crystal; space group; system; method; remark; result
amorphous Ga-Zn-O with Ga:Zn = 2:1; -; "O atom (neighbours Ga at 1.83 Å (which has 4 O), Ga at 1.86 Å (3 O), Zn at 2.09 Å (5 O); 3.73 Å from the defect) at an O vacancy holding one H (charge 0; as H on metal; the missing O was bonded to 2 Ga and 1 Zn; nearest metals Ga at 1.8 Å, Ga at 2.0 Å, Zn at 2.4 Å, Ga at 3.6 Å and Ga at 3.6 Å)"; HSE06 on r²SCAN geometries; "not checked against measurements; a learned potential made the glass; it may ionize in a larger cell; this form is never the stable one in HSE06"; "Fermi contact coupling A_iso of ¹⁷O -85.0 MHz; smallest-magnitude ¹⁷O A-tensor principal component -72.0 MHz; intermediate-magnitude ¹⁷O A-tensor principal component -73.0 MHz; principal ¹⁷O hyperfine coupling constant of largest magnitude -109 MHz"
rhombohedral perovskite lanthanum aluminate; -; Pd_i migration, path: the lowest for long-range travel, charge +2; DFT (PBEsol); "rough, as the host's stress is far from linear; depends on the cell's size; not checked against measurements"; "activation volume for migration (positive when the barrier increases with pressure) 4.4 Å³; rate of change of the diffusion barrier with equibiaxial tensile strain in the (001) plane -222 meV/%; smallest signed change in migration barrier per unit tensile strain over all orientations, uniaxial stress along [100] -196 meV/%; max. dE_m/dε over orientations (uniaxial stress ∥ [100], tensile ε > 0) 55 meV/%"
diamond(111), with one H on each top C atom; -; etch step (*C)3CH + CH3(g) → (*C)3C• + CH4(g) (CH3• taking H), 0.88 nm² cell; RPBE//r²SCAN+rVV10; not checked against measurements; "pre-reaction adsorption energy (negative = favorable) 0.02 eV; reaction energy from separated reactants to separated products -0.44 eV; E(adsorbed products) − E(separated reactants) -0.39 eV; E_des of the gaseous product -0.04 eV"
Ga at the coincidence interface of Mo(110) with O-terminated α-quartz SiO2(0001); -; substituting on the most open Mo site, one solute atom per 1.19 nm², matched at 17:6 surface cells, rotated by 4.7°, SiO2 strained by -0.9% and -4.3%; r2SCAN meta-GGA; "not checked against measurements; an idealized interface, with no sites tried inside the SiO2; the partner has distorted"; E_seg relative to a substitutional site in bulk Mo (negative if bound) 0.01 eV
reconstructed bare monoclinic HfO2(001) with O then replaced by 2 F at 11.4 per nm²; -; recoil ejection of HfF4 from the surface, kick along the outward normal to the group HfF4 as a whole with ligands that it shared with its neighbours, which has 2 Hf-O, 1 Hf-F and 4 F-Hf bonds to the surface and whose Hf lies 1.22 Å below the highest atom, 1.06 nm² cell at 0 K; r2SCAN meta-GGA; -; "average QTAIM charge of the F atoms directly bonded to it before the impulse -0.78 e; average QTAIM charge of the Hf atoms directly bonded to it before the impulse 2.72 e; average QTAIM charge of the O atoms directly bonded to it before the impulse -1.25 e"
amorphous Ga-Zn-O with Ga:Zn = 5:1; -; O atom (bonded to 3 Ga at 1.87 to 2.07 Å), defect-free, quenched sample 6; LAK on r²SCAN geometries; "such values missed their lab check; a learned potential made the glass"; ¹⁷O quadrupole coupling C_Q (eQV_zz/h) 3.71 MHz
yttrium-doped ZrO2, monoclinic P21/c polymorph, 12.5% cation-site substitution, 3.12% of O sites vacant as compensation; -; clamped to the polar phase's (001) plane at 0% biaxial strain, in its own lowest orientation, one quasi-random Zr28Y4O62 cell; DFT-LDA; not checked against measurements; computed band gap (counting any defect levels) 3.51 eV
ScAl; Pm-3m; Ag migration by the vacancy mechanism, on Sc's site, paired with a vacancy of Sc; optB86b-vdW on r²SCAN geometries; "not checked against measurements; the whole cell distorts, so it may depend on the cell's size; an upper bound; activation energies built on it missed their lab check"; "barrier to long-range 3D migration 1.53 eV; E_saddle,max (solute hops) − E_min (solute–vacancy pair) 1.45 eV"
amorphous In-Ga-Zn oxide (In:Ga:Zn = 2:3:1); -; "O atom (neighbours Ga at 1.80 Å (which has 5 O), In at 2.03 Å (6 O), In at 2.11 Å (6 O); 3.92 Å from the defect) at an O vacancy (charge 0; the missing O was bonded to 1 In, 1 Ga and 2 Zn; nearest metals Ga at 1.3 Å, Zn at 1.8 Å, Zn at 1.9 Å, In at 2.4 Å and In at 3.3 Å)"; r²SCAN ΔSCF; "not checked against measurements; a learned potential made the glass"; ΔEB(O 1s) with respect to the pristine-film O average -1.06 eV
the first transition state in the aqueous cleavage of the Si-Ge bond of Si(GeH3)(SiH3)(OH)-GeH3 (a cluster model of SiGe) by OH⁻; -; "3 further explicit waters, etchant at 1 mol/L, associative path; at this point: Si-O forms"; ωB97M-V/SMD//B3LYP-D4; -; "Wiberg bond order between the central Si and the leaving Ge 0.94; IAO-derived charge of the silicon center 0.67 e; partial charge on the leaving germanium from intrinsic atomic orbital analysis 0.20 e; bond order (Wiberg) of the nascent Si–O bond 0.16"
monoclinic ZrO2(010) slab contacted on both sides by TiN(001), with a surplus of 5.5 O atoms nm⁻²; -; "added Cl atom (bonded to 5 Ti at 2.45 to 2.50 Å; in the electrode's outer plane) at Cl on N's site (in the electrode's outer plane) in a stack"; r2SCAN meta-GGA; one small model of the interface; Bader charge on Cl in the ground state -0.75 e
Ti2AlC; P63/mmc, no. 194; nickel interstitial defect (Ni_i); r2SCAN meta-GGA; not checked against measurements; solution energy of Ni relative to bulk Ni -0.03 eV
α-cristobalite SiO2(101) with 4.9 single silanols per nm²; -; "band of the bend of OH bonded to Hf (the higher in wavenumber of 2 such; one mode per cell) at the reacting site after the step O-Hf(NEtMe)(OH)2* + H2O → O-Hf(OH)3* + HNEtMe (earlier: Hf(NEtMe)4 binds at O-H and loses NEtMe as HNEtMe, then H2O replaces the grafted group's NEtMe with OH, releasing HNEtMe (twice)), 1.6 nm² cell"; rev-vdW-DF2; "not checked against measurements; the product may have lower forms; less sure, as it couples to atoms that were held"; surface-normal component of the infrared intensity per cell 11 km/mol
monoclinic gallium oxide; -; hydrogen–titanium complex (H_i–Ti_Ga), charge +1, spin 1/2, on the Ga site with 6 O at a mean 2.00 Å, about C1 symmetry, nucleus: Ga with 4 O at 1.83 to 1.87 Å, 3.42 Å from the atom with the most spin; r²SCAN on HSE06 geometries; -; "CQ(⁶⁹Ga) 15.9 MHz; Voronoi atomic spin population ρ 0.002 electrons"
the gas-phase ligand exchange PtH2(MeCp)(CH3) + SiH4 → PtH3(MeCp) + SiH3CH3; -; -; transition-state theory with Eckart tunneling on PBE0-D3(BJ)//ωB97X-D3(BJ); "not checked against measurements; a far lower saddle may exist"; "decadic logarithm of the reaction rate constant in cm³ per molecule per second at 100 °C in the high-pressure limit -38.6; decadic logarithm of the reaction rate constant in cm³ per molecule per second at 200 °C in the high-pressure limit -33.3; decadic logarithm of the reaction rate constant in cm³ per molecule per second at 300 °C in the high-pressure limit -29.8; decadic logarithm of the reaction rate constant in cm³ per molecule per second at 400 °C in the high-pressure limit -27.4"
ordered Sc0.125Al0.875N; Cm, no. 8; manganese interstitial defect (Mn_i), an ordered alloy, with the pure elements as reservoirs; rev-vdW-DF2 with HSE06 band edges; "a lower state may be missing; not checked against measurements"; "defect formation enthalpy with the Fermi energy at midgap 4.49 eV; most stable charge state with the Fermi level at midgap 2 e"
amorphous 1:1:2 indium-gallium-zinc oxide; -; O atom (bonded to 1 In and 2 Zn at 1.91 to 2.06 Å), defect-free, quenched sample 7; r²SCAN with semicore states; "such values missed their lab check; a learned potential made the glass"; ¹⁷O quadrupole coupling C_Q (eQV_zz/h) 5.11 MHz
the reaction Cu(hfac)(vtms)(g) + 7/6 [AlH(CH3)2]3(g) → CuAl2(s) + Al(hfac)(CH3)2(g) + 1/2 Al(CH3)3(g) + vtms(g) + 7/2 CH4(g); -; hfac: hexafluoroacetylacetonate, vtms: vinyltrimethylsilane, SiC5H12; rev-vdW-DF2; this method missed its lab check, putting depositions too far uphill; "ΔE_elec of reaction -3.34 eV; ΔG_rxn (200 °C, each gas at 1 bar) -5.45 eV; ΔG_rxn (300 °C, each gas at 1 bar) -5.91 eV; ΔG_rxn (400 °C, each gas at 1 bar) -6.35 eV"
a-ZrO2-coated a-SiO2; -; "interstitial H (charge +1; 4.6 Å into the amorphous ZrO2 from the interface; nearest its centre are H at 0.0 Å, O at 1.0 Å and O at 2.2 Å) in a stack"; PBEsol on HSE06 geometries; "atoms' shifts narrowly missed their lab check; one small model of the interface"; "defect-induced O 1s BE shift in the initial-state approximation (one atom, 1.0 Å from the defect center) 1.41 eV; defect-induced O 1s BE shift in the initial-state approximation (one atom, 2.2 Å from the defect center) 0.23 eV; mean initial-state O 1s core-electron binding energy shift (ΔCEBE) induced by the defect on 2 atoms lying 2.4 Å from its centre 0.20 eV; defect-induced O 1s BE shift in the initial-state approximation (one atom, 2.7 Å from the defect center) 0.19 eV; defect-induced Zr 3d BE shift in the initial-state approximation (one atom, 2.7 Å from the defect center) 0.30 eV; defect-induced chemical shift of the zirconium 3d binding energy (initial state, one atom, lower-valued of 2 environments at 2.8 Å from the defect centre) 0.20 eV"
bare rutile TiO2(110); -; ordered monolayer of the amine C4H11N (R-NH2 → RNH2*, R = butyl), 2.61 molecules per nm², 1 per cell; optB88-vdW on rev-vdW-DF2 geometries; "not checked against measurements; sensitive to the slab's thickness"; monolayer formation energy per molecule from the uncoated substrate and the vapor (negative values favorable) -1.86 eV
(Mg, Hf)-codoped wurtzite AlN (25% and 25% of cation sites, respectively) with the dopants ordered into continuous columns parallel to c; -; stress-free, Al24Mg12Hf12N48 cell; DFT-LDA; not checked against measurements; "unit-cell parameter a 3.308 angstrom; cell parameter c 4.882 angstrom"
the aqueous cleavage of the Al-O bond of AlF2(H2O)-OAl(OH)2(H2O) (a cluster model of Al2O3) by HF with H3O⁺; -; 3 further explicit waters, etchant at 1 mol/L, its parts already together, a path on which the metal first binds the new group; ωB97M-V/SMD//B3LYP-D4; "this method missed its lab check; the metal has fewer neighbors than in many solids, so may react far more easily than its film; the metal may hold too few waters; ωB97M-V's barriers on metals are below measured ones; forms with a further bridge, which can be much lower, were left out"; "Δ‡G at 25 °C (greatest increase from the reactants or any preceding local minimum) 42.9 kJ mol⁻¹; log10 k (Eyring, per bond, k in s⁻¹, 25 °C, 1 M preassociated etchant) 5.3"
the reaction W(CH3)6(g) + 3 CH3CH2OH(g) → W(s) + 3 CH3CHO(g) + 6 CH4(g); -; -; rev-vdW-DF2; this method missed its lab check, putting depositions too far uphill; "ΔE_elec of reaction -4.59 eV; ΔG_rxn (200 °C, each gas at 1 bar) -8.16 eV; ΔG_rxn (300 °C, each gas at 1 bar) -8.82 eV; ΔG_rxn (400 °C, each gas at 1 bar) -9.47 eV"
substitutional N on an O site near the amorphous SiO2/amorphous InGaZnO4 interface; -; 0.8 Å into the amorphous InGaZnO4 from interface 1, at a site bonded to 1 Ga + 1 In + 1 Si; r2SCAN meta-GGA; "one site in one model; shallow levels aren't counted; includes a wider rearrangement of the stack; a more oxidized form may be more stable"; "stable charge state at the a-InGaZnO4 VBM 5 e; most stable charge state when EF lies at the CBM of a-InGaZnO4 -1 e"
molybdenum; Im-3m, no. 229; Mn_Mo + H_i defect complex, 108-site supercell, 3.62 Å apart, sharing 1 host neighbour, H beside 4 Mo; PBEsol on rescaled r²SCAN geometries; "not checked against measurements; the functionals find different magnetic states"; pair binding energy (positive when binding is favorable) 0.021 eV
sodium-doped Hf0.5Zr0.5O2, monoclinic P21/c polymorph, 6.25% cation-site substitution, 4.69% of O sites vacant as compensation; -; stress-free, one quasi-random Hf15Zr15Na2O61 cell; HSE06 on r²SCAN+rVV10 geometries; not checked against measurements; energy difference from the polar Pca2_1 phase, E − E(Pca2_1) -67.2 meV per formula unit
4H-silicon carbide; -; fluorine–boron complex (F_i–B_C), 4H polytype, charge -1, spin 1/2, on the quasi-cubic site of C, about Cs symmetry, nucleus: Si with 3 C at 1.87 to 1.90 Å and 1 B at 1.91 Å, 1.91 Å from the atom with the most spin; DD-PBE0 on HSE06 geometries; "this charge is never the stable one; the isotropic part lacks core polarization"; "²⁹Si a_iso -17.4 MHz; anisotropic ²⁹Si hyperfine constant b (A∥ = a + 2b) -7.72 MHz"
cluster of 5 Pd atoms on a single layer of 1T-SnS2; -; lowest form found, unreacted with the surface; rev-vdW-DF2; "the same calculation in r2SCAN+rVV10 missed its lab check; rests on an intact structure that is metastable against reacting with the surface; a cluster reacted with the surface in this method; the flat form isn't level"; "Eb = [n E_adatom/slab − E_cluster/slab − (n − 1) E_slab]/n -0.23 eV; formation energy per atom relative to the bulk metal 0.84 eV; energy released per atom on forming the adsorbed cluster from free gas-phase atoms (positive if exothermic) 3.18 eV; energy required to break up into separate 3- and 2-atom clusters on the surface 0.35 eV"
w-AlN:Y with Y at 8.33% of cation sites, filling adjacent (0001) cation layers successively; -; stress-free, Al44Y4N48 cell, lowest unconstrained path found for polarization reversal in 48 formula units; HSE06 on r²SCAN+rVV10 geometries; not checked against measurements; switching barrier Eb 79.2 meV per formula unit
hafnium on the silicon site near the interface of o-Hf0.5Zr0.5O2(100) on a-SiO2; -; 1.2 Å into the amorphous SiO2 from interface 2, at a site bonded to 4 O; TASK; "one site in one model; its rebonding leaves an atom further out short of a bond; involves a charge at which the stack's own anions bond to each other; the same calculation in HSE06 missed its lab check"; effective correlation energy U (negative for negative-U behavior), charge state +1 -0.64 eV
interstitial Ir in amorphous CaMgSi2O6; -; charge 0, mean over cells' lowest sites; r2SCAN meta-GGA; "not checked against measurements; a learned potential made the glass"; "solution energy relative to bulk Ir 3.79 eV; solution energy with a gas-phase Ir atom as reference -3.32 eV"
ordered Ga0.5Al0.5Sb; P-4m2, no. 115; sulfur replacing antimony (S_Sb), an ordered alloy; DD-RSH-CAM; "spin-orbit coupling matters here, and is left out; a less sure level; may be too deep; this method missed its lab check"; "donor level (+/0) above Ev 1.06 eV; donor ionization energy (+/0) 0.11 eV"